Computed values

| crystal | system | method | remark | 0 K thermochemical threshold energy [eV] |
|---|---|---|---|---|
| gas-phase dissociative electron attachment e⁻ + GaMe2(iBu) → GaMe2 + iBu⁻ | - | r2SCAN-D4//ωB97X-D3(BJ) | not checked against measurements | 2.92 |
| the gas-phase dissociative electron attachment e⁻ + LaMe3 → LaMe2⁻ + CH3 | - | ωB97M-V//ωB97X-D3(BJ) | not checked against measurements | 2.01 |
| the gas-phase dissociative ionization e⁻ + OsOF3 → OsOF2⁺ + F + 2 e⁻ | - | PBE0-D3(BJ)//ωB97X-D3(BJ) | not checked against measurements | 13.38 |
| gas-phase dissociative ionization e⁻ + Mo(NtBu)2(NH2) → Mo(NtBu)(NH2)⁺ + NtBu + 2 e⁻ | - | r2SCAN-D4//ωB97X-D3(BJ) | not checked against measurements | 11.19 |
| formation of the SiH(PH3)⁺/H⁻ ion pair in electron collisions with free SiH2(PH3) molecules | - | CCSD(T)//ωB97X-D3(BJ) | not checked against measurements | 9.35 |
| reaction AlClBr2(g) + e⁻ → AlBr2⁺(g) + Cl(g) + 2e⁻ | - | CCSD(T)//ωB97X-D3(BJ) | not checked against measurements | 12.45 |
| gas-phase dissociative electron attachment e⁻ + SnH2Ph → SnHPh⁻ + H | - | CCSD(T)//ωB97X-D3(BJ) | not checked against measurements | 0.66 |
| the gas-phase dissociative electron attachment e⁻ + MnCpF → MnCp + F⁻ | - | ωB97M-V//ωB97X-D3(BJ) | not checked against measurements | 2.23 |
| gas-phase DI process e⁻ + Sb(CF3)2 → 2e⁻ + Sb(CF3)⁺ + CF3 | - | r2SCAN-D4//ωB97X-D3(BJ) | not checked against measurements | 11.09 |
| gas-phase dissociative ionization e⁻ + TaF5(SMe2) → TaF4(SMe2) + F⁺ + 2 e⁻ | - | r2SCAN-D4//ωB97X-D3(BJ) | not checked against measurements | 23.85 |
| the gas-phase dissociative ionization e⁻ + Fe(CO)3(NH3) → Fe(CO)3⁺ + NH3 + 2 e⁻ | - | B2GP-PLYP-D3(BJ)//ωB97X-D3(BJ) | not checked against measurements; spin-contaminated | 8.16 |
| the gas-phase dissociative ionization e⁻ + MoCp2(OMe)2 → MoCp2(OMe)⁺ + OCH3 + 2 e⁻ | - | ωB97M-V//ωB97X-D3(BJ) | not checked against measurements | 7.78 |
| dissociative attachment of a free electron to AlCl(SH) (gas phase, products Al(SH)⁻ and Cl) | - | r2SCAN-D4//ωB97X-D3(BJ) | not checked against measurements | 3.14 |
| gas-phase dissociative ionization e⁻ + SiHEt → SiH⁺ + C2H5 + 2 e⁻ | - | r2SCAN-D4//ωB97X-D3(BJ) | not checked against measurements | 10.94 |
| gas-phase dissociative electron attachment e⁻ + ZrCl3(SMe) → ZrCl3⁻ + SMe | - | ωB97M-V//ωB97X-D3(BJ) | not checked against measurements; a ground state's spin is unsure | 2.09 |
| gas-phase dissociative ionization e⁻ + acnac → CH3C(O)CHC(CH3)N + CH3⁺ + 2 e⁻ | parent molecule: the neutral radical of the 4-methylamino-3-penten-2-onato ligand | PBE0-D3(BJ)//ωB97X-D3(BJ) | not checked against measurements | 13.02 |
| reaction SnH3(NH2)(g) + e⁻ → SnH2(NH2)⁺(g) + H(g) + 2e⁻ | - | B2GP-PLYP-D3(BJ)//ωB97X-D3(BJ) | not checked against measurements | 9.88 |
| dissociative ionization of gaseous C2F5CN into CF2CF2CN + F⁺ + 2 e⁻ by electron impact | parent molecule: pentafluoropropionitrile | CCSD(T)//ωB97X-D3(BJ) | - | 22.67 |
| gas-phase DI process e⁻ + SiCl2(NH2)2 → 2e⁻ + SiCl2(NH2)⁺ + NH2 | - | CCSD(T)//ωB97X-D3(BJ) | not checked against measurements | 11.75 |
| the gas-phase ion-pair formation e⁻ + IrH3 → IrH2⁺ + H⁻ + e⁻ | - | r2SCAN-D4//ωB97X-D3(BJ) | not checked against measurements | 11.33 |
| gas-phase dissociative electron attachment e⁻ + HfMe(OMe) → HfMe + OCH3⁻ | - | r2SCAN-D4//ωB97X-D3(BJ) | not checked against measurements | 3.47 |
| the gas-phase dissociative electron attachment e⁻ + Si(NEt2)(OMe)3 → Si(OMe)3⁻ + NEt2 | - | PBE0-D3(BJ)//ωB97X-D3(BJ) | not checked against measurements | 2.82 |
| dissociative attachment of a free electron to SiHFClBr (gas phase, products SiFClBr⁻ and H) | - | B2GP-PLYP-D3(BJ)//ωB97X-D3(BJ) | not checked against measurements | 1.04 |
| gas-phase dissociative ionization e⁻ + GeH2Et → GeH2 + C2H5⁺ + 2 e⁻ | - | r2SCAN-D4//ωB97X-D3(BJ) | not checked against measurements | 10.30 |